First-principles data

Compound; Space group; System; Theory; Remark; Result
Y2BiO2; I4/mmm; +2.4% uniaxial strain along [100]; DFT-LDA; doubtful; energy relative to the unstrained cell 2.668 meV/atom
Sc5RhPd4; P4/mmm, No. 123; (100) plane strained biaxially by -2%; GGA-PBEsol; doubtful; energy relative to the unstrained cell 7.733 meV/atom
Hf5ZrSn2Ge; Amm2; -2.4% uniaxial strain along [010]; SevenNet-0 (machine-learned potential); -; "energy relative to the unstrained cell 2.264 meV/atom; uniaxial stress, positive in tension -1.363 GPa"
Pd2Si5GeP4; P1; -3% uniaxial strain along [010]; r²SCAN; -; "energy relative to the unstrained cell 9.359 meV/atom; uniaxial stress, positive in tension -5.727 GPa"